Calculated properties

According to PBE+U, LiFe3O2F6 (P21/c) has a calculated band gap on the k-point mesh, which may exceed the true gap (0 if below 0.1 eV) of 2.62 eV. According to PBE+U, Gd3Mn4Co7B4 (Cmmm) has a calculated band gap on the k-point mesh, which may exceed the true gap (0 if below 0.1 eV) of 0.00 eV. According to PBE+U, monoclinic AgCoAsO<sub>4</sub> (P2<sub>1</sub>/c, No. 14) has a calculated band gap on the k-point mesh, which may exceed the true gap (0 if below 0.1 eV) of 1.22 eV. At the PBE level, La7Co4Ni12 (I-42m) shows a calculated band gap on the k-point mesh, which may exceed the true gap (0 if below 0.1 eV) of 0.00 eV.